elemental silicon, Tc interstitial defect (Tc<sub>i</sub>), charge 0, spin 1/2, about D2d symmetry, nucleus: Si with 4 Si at 2.36 Å, 6.08 Å from the atom with the most spin, mean of 8 alike; r²SCAN on HSE06 geometries (remark: sensitive to the k-mesh); net spin on the atom (in its Voronoi cell): 0.005 electrons
4H-SiC [P63mc], S on C's site, 4H polytype, charge 0, on the C site with 4 Si at 1.88 to 1.90 Å, atom: C with 4 Si at 1.84 to 1.90 Å, 3.2 Å from the defect; PBEsol ΔSCF on r²SCAN geometries (remark: such values missed their lab check); core-level C 1s binding-energy shift (relative to the same site in the perfect crystal): 0.27 eV; core-level C 1s binding-energy shift (relative to the mean over C's sites in the perfect crystal): 0.24 eV